According to revTPSS, PbSnGe2 in R3m (+1% [0001] uniaxial strain) has a D(E) averaged from about 0.2 eV below to about 0.2 eV above EF of 0.118 states/eV per atom, a strain energy of 0.661 meV/atom and an axial stress under uniaxial loading (tensile positive) of 0.673 GPa.
According to DFT-PBE, HfMoC2 in P-3m1 (lattice fixed to that of MoCrC2) has a D(E) averaged from about 0.2 eV below to about 0.2 eV above EF of 0.624 states/eV per atom and an average band velocity magnitude at EF of 3.480 10⁵ m/s.
At the DFT (LDA) level, InAg2Sn in Fm-3m (under an applied pressure of 12 GPa) shows a D(E) averaged from about 0.2 eV below to about 0.2 eV above EF of 0.414 states/eV per atom and an average band velocity magnitude at EF of 11.40 10⁵ m/s.
At the DFT (LDA) level, MoNbS3Se in P3m1 shows a D(E) averaged from about 0.2 eV below to about 0.2 eV above EF of 0.457 states/eV per atom.
At the AM05 level, Heusler SnMnNi2 shows a D(E) averaged from about 0.2 eV below to about 0.2 eV above EF of 0.646 states/eV per atom, an average band velocity magnitude at EF of 4.364 10⁵ m/s, a DOS spin polarization near EF of -25.93 % and a maximum site-projected spin moment of 3.406 μB.
According to DFT (r2SCAN), PbMgLa2 in P6_3/mmc has a D(E) averaged from about 0.2 eV below to about 0.2 eV above EF of 0.700 states/eV per atom.
According to DFT-PBEsol, MoTiN2 in P-6m2 (-1% equibiaxial strain in (0001)) has a D(E) averaged from about 0.2 eV below to about 0.2 eV above EF of 0.527 states/eV per atom, a strain energy of 2.672 meV/atom and an average in-plane stress (σxx + σyy)/2 (tensile > 0) of -4.115 GPa.
According to DFT (r2SCAN), C15 SrPd2 in Fd-3m (on the lattice of CaPd2) has a D(E) averaged from about 0.2 eV below to about 0.2 eV above EF of 0.365 states/eV per atom, a Voigt–Reuss–Hill shear modulus of 46.15 GPa, a Young's modulus (Voigt–Reuss–Hill average) of 123.7 GPa, a C11 of 174.7 GPa, a C12 of 105.7 GPa and a C44 of 56.10 GPa.
According to DFT (LDA), ordered Hf0.4Ti0.6N in I4/mmm has a D(E) averaged from about 0.2 eV below to about 0.2 eV above EF of 0.381 states/eV per atom.
According to revTPSS, ZnPdMg2 in P4/mmm (+1% [001] uniaxial strain) has a D(E) averaged from about 0.2 eV below to about 0.2 eV above EF of 0.308 states/eV per atom.
According to DFT (r2SCAN), TaWMo2 in Cmm2 has a D(E) averaged from about 0.2 eV below to about 0.2 eV above EF of 0.403 states/eV per atom and an average band velocity magnitude at EF of 7.340 10⁵ m/s.
At the DFT-PBEsol level, tetragonal WSi2 in I4/mmm (-1.5% (001) biaxial strain, out-of-plane dimension fixed) shows a D(E) averaged from about 0.2 eV below to about 0.2 eV above EF of 0.086 states/eV per atom, a strain energy of 11.03 meV/atom and an average in-plane stress (σxx + σyy)/2 (tensile > 0) of -9.122 GPa.
According to DFT-PBEsol, BaCs in C2/m has a D(E) averaged from about 0.2 eV below to about 0.2 eV above EF of 1.449 states/eV per atom.
At the DFT-PBE level, AlB2-type TaB2 in P6/mmm shows a D(E) averaged from about 0.2 eV below to about 0.2 eV above EF of 0.342 states/eV per atom, an average band velocity magnitude at EF of 8.579 10⁵ m/s, a Drude plasma energy ħω_p averaged over directions of 9.024 eV, a basal-plane Drude plasma energy ħω_p of 8.916 eV, a free-carrier plasma energy in the c direction of 9.236 eV and a ρ0λ averaged over transport directions of 5.817 10⁻¹⁶ Ω m².
According to optB86b-vdW, NbTiSi2 in Immm (+1% equibiaxial strain in (001)) has a D(E) averaged from about 0.2 eV below to about 0.2 eV above EF of 0.472 states/eV per atom and an average band velocity magnitude at EF of 5.432 10⁵ m/s.
At the LDA (VWN) level, Sn2Cu5Ag in Pm (+1.5% [100] uniaxial strain) shows a D(E) averaged from about 0.2 eV below to about 0.2 eV above EF of 0.264 states/eV per atom.
At the DFT-PBEsol level, RuWN2 in P4/mmm (on the lattice of ZrWN2) shows a D(E) averaged from about 0.2 eV below to about 0.2 eV above EF of 0.870 states/eV per atom and an average band velocity magnitude at EF of 3.372 10⁵ m/s.
At the optB88-vdW level, NbN in Fm-3m (at 5 GPa) (remark: doubtful) shows a D(E) averaged from about 0.2 eV below to about 0.2 eV above EF of 0.459 states/eV per atom.
According to DFT-PBEsol, SnAg in R-3m has a D(E) averaged from about 0.2 eV below to about 0.2 eV above EF of 0.330 states/eV per atom and an energy difference ΔE with respect to the P3m1 phase of -48.33 meV/atom.
At the DFT-PBEsol level, AgCu2In in F-43m (at 2 GPa) shows a D(E) averaged from about 0.2 eV below to about 0.2 eV above EF of 0.264 states/eV per atom and an average band velocity magnitude at EF of 12.89 10⁵ m/s.
According to DFT-PBE, ZnMn6GeC2 in P4/mmm has a D(E) averaged from about 0.2 eV below to about 0.2 eV above EF of 0.721 states/eV per atom, a DOS spin polarization near EF of -37.78 % and a maximum site-projected spin moment of 1.494 μB.
According to DFT-PBEsol, FeRu in Pm-3m has a D(E) averaged from about 0.2 eV below to about 0.2 eV above EF of 1.300 states/eV per atom, an average band velocity magnitude at EF of 3.932 10⁵ m/s, a DOS spin polarization near EF of -22.12 %, a Voigt–Reuss–Hill shear modulus of 104.3 GPa, a Young's modulus (Voigt–Reuss–Hill average) of 274.6 GPa and a C11 of 314.4 GPa.
At the DFT-PBEsol level, TaLu2Mg in Fm-3m shows a D(E) averaged from about 0.2 eV below to about 0.2 eV above EF of 2.049 states/eV per atom and an average band velocity magnitude at EF of 1.891 10⁵ m/s.
According to PBE+D3(BJ), ZrSeTe in P-6m2 (remark: doubtful) has a D(E) averaged from about 0.2 eV below to about 0.2 eV above EF of 0.428 states/eV per atom.
At the PBE+D3(BJ) level, TaMoS4 in P-6m2 (+1% biaxial strain in the (0001) plane, other dimensions held) shows a D(E) averaged from about 0.2 eV below to about 0.2 eV above EF of 0.392 states/eV per atom, a strain energy of 2.983 meV/atom and an average in-plane stress (σxx + σyy)/2 (tensile > 0) of 2.638 GPa.
At the PBE+SOC level, ZnPbTe2 in R-3m shows a D(E) averaged from about 0.2 eV below to about 0.2 eV above EF of 0.150 states/eV per atom and an average band velocity magnitude at EF of 5.125 10⁵ m/s.
According to DFT-PBE, Li4Ag2ZnGe in R3m (-0.75% uniaxial strain along [0001]) has a D(E) averaged from about 0.2 eV below to about 0.2 eV above EF of 0.251 states/eV per atom.
According to DFT (LDA), Cd2Au in I4/mcm has a D(E) averaged from about 0.2 eV below to about 0.2 eV above EF of 0.346 states/eV per atom.
According to DFT-PBE, SnRuSr2O6 in I4/m has a D(E) averaged from about 0.2 eV below to about 0.2 eV above EF of 0.422 states/eV per atom, a DOS spin polarization near EF of -99.66 % and a maximum site-projected spin moment of 1.412 μB.
According to DFT-PBE, Cd3PBi in Cmme has a D(E) averaged from about 0.2 eV below to about 0.2 eV above EF of 0.364 states/eV per atom.
According to DFT-PBEsol, HfFe2BaO6 in P4/mmm has a D(E) averaged from about 0.2 eV below to about 0.2 eV above EF of 0.518 states/eV per atom, a DOS spin polarization near EF of -53.13 % and a maximum site-projected spin moment of 1.692 μB.
At the AM05 level, Ni2Pt3CoFe2 in Pmm2 (+6.75% [001]/[010] shear strain) shows a D(E) averaged from about 0.2 eV below to about 0.2 eV above EF of 0.747 states/eV per atom, a DOS spin polarization near EF of -47.80 % and a maximum site-projected spin moment of 3.027 μB.